{"compound": "an O vacancy with added F near the interface of amorphous ZrO2 on amorphous Al2O3", "system": "0.1 Å into the amorphous Al2O3 from interface 1", "method": "hybrid DFT (HSE06)", "remark": "one site in one model; a metastable level; the glass itself may hold the carrier; this method missed its lab check", "E(0/-1) − E_V, with E_V of amorphous ZrO2 [eV]": 4.58}
{"compound": "V_O near the a-ZrO2/a-SiO2 interface", "system": "0.3 Å from interface 2 in a-SiO2, coordinated by 1 Si and 2 Zr", "method": "hybrid DFT (HSE06)", "remark": "one site in one model; includes a wider rearrangement of the stack; this method missed its lab check", "E(+2/0) − E_V, with E_V of amorphous ZrO2 [eV]": 4.19, "conduction band minimum of amorphous ZrO2 minus the (+2/0) charge transition level [eV]": 0.87, "E(+2/0) − E_V, with E_V of amorphous SiO2 [eV]": 4.66, "conduction band minimum of amorphous SiO2 minus the (+2/0) charge transition level [eV]": 2.82}